[PBEsol] AlCaGeO4F in C2/c, monoclinic: hole effective mass mh* harmonically averaged over directions = 2.460 m₀, G_Hill = 59.57 GPa, Young's modulus (Voigt–Reuss–Hill average) = 152.6 GPa, maximum zone-centre phonon frequency ω_max of the modelled cell = 838.1 cm-1, νH = 0.281, longitudinal wave speed cL in a polycrystal = 6.947 km s⁻¹
[TASK] NaKGe2As2 in P3m1, trigonal: hole effective mass mh* harmonically averaged over directions = 0.545 m₀
[WC] WZn2O4 in C2/c, monoclinic: hole effective mass mh* harmonically averaged over directions = 0.449 m₀
[r²SCAN] Ag3Rb2CsAs2 in R-3m, rhombohedral (remark: doubtful): hole effective mass mh* harmonically averaged over directions = 0.845 m₀
[r²SCAN] SnGe5Se3Te3 in Cm, monoclinic (remark: doubtful: the gap is so narrow that the bands may be inverted): hole effective mass mh* harmonically averaged over directions = 0.072 m₀
[LDA] Sb6S4Te5 in Cm, monoclinic, isolated sheet, layer count 2: hole effective mass mh* harmonically averaged over directions = 0.769 m₀
[vdW-DF] CdPb4Te5 in C2/m, monoclinic: hole effective mass mh* harmonically averaged over directions = 0.209 m₀
[r²SCAN] Cd4HgS2Se3 in Cm: hole effective mass mh* harmonically averaged over directions = 0.219 m₀
[r²SCAN] NbV2Ga3F18 in P-1: hole effective mass mh* harmonically averaged over directions = 0.773 m₀
[r2SCAN+D3(BJ)-ATM] InSbTe2S in Cm (remark: doubtful: the gap is so narrow that the bands may be inverted): hole effective mass mh* harmonically averaged over directions = 0.552 m₀
[vdW-DF] CsBrF6 in R-3m, rhombohedral (remark: doubtful): hole effective mass mh* harmonically averaged over directions = 3.863 m₀
[PBEsol] CaBa5As6 in Amm2, orthorhombic (remark: doubtful: the gap is so narrow that the bands may be inverted): hole effective mass mh* harmonically averaged over directions = 0.786 m₀
[rev-vdW-DF2] PtSn4S10 in C2/m, monoclinic: hole effective mass mh* harmonically averaged over directions = 0.697 m₀
[rVV10] Ga2Mg2S2Se3 in P-3m1, trigonal, isolated sheet, layer count 2: hole effective mass mh* harmonically averaged over directions = 0.351 m₀
[BEEF-vdW] BaAgCuSeS in C2/m: hole effective mass mh* harmonically averaged over directions = 0.673 m₀
[LMBJ] BaAl2S2Se2 in Cccm: hole effective mass mh* harmonically averaged over directions = 0.954 m₀